Simulation summary

compound  space group  case  method  remark  direction-averaged hole mass mh (harmonic mean) [m_0]
C10H6Cl2N2S2  P-1, #2  at a pressure of 3 GPa  optB88-vdW  -  4.240
Sr5N2Se2  C2/m, #12  at a pressure of 6 GPa  LDA  -  0.989
fcc Ar  Fm-3m, #225  at a pressure of 3 GPa  rVV10  doubtful  1.578
Cs5CuAs2 (cesium copper arsenide)  R-3m, #166  -  LDA  -  0.740